Calculated properties

With RPBE//rev-vdW-DF2, we obtain for (CH3)2NNH2* dissociation into N(CH3)2* and NH2* on Cl-precovered Ru(0001) (5.9 Cl/nm²) (surface cell area 1.02 nm²) (remark: any barrier to entering the layer is left out) an energy of the transition state relative to the gas-phase reactant of 0.83 eV.
With r2SCAN on r2SCAN+rVV10 geometries, we obtain for a Br atom (bonded to Hf of the surface) of reacted HBr (split into Br (on Hf) and H (on O)) on monoclinic HfO2(001) after fluorination, with 7.6 F atoms/nm² in bridge sites (adsorption density 0.95 nm⁻²) (remark: one of several forms of this termination; the surface is metastable, as it has a lower form; other products may be lower) a Bader charge of Br (ground state) of -0.63 e, a Bader charge of Br (with the core hole, counting its charge) of 0.11 e and an adsorbate's gain of Bader electrons with the core hole (which overstates the charge transfer) of 0.26.
With rev-vdW-DF2, we obtain for atomic B adsorbed on Rh(111) precovered with 23.5 B per nm² (1.57 nm² cell) (remark: the surface itself rearranges; the layer has a lower arrangement that the search missed; the search may have missed a lower arrangement of the layer) a shortest bond from adsorbate B to surface B of 1.60 Å and a shortest bond from adsorbate B to surface Rh of 2.22 Å.
Calculations on N substituting for P at the (111) coherent twin boundary in GaP (F-43m) (ortho-twin, in the 0 charge state) with r2SCAN (VASP) yield a relaxation volume (far from the fault) of -21.8 Å³.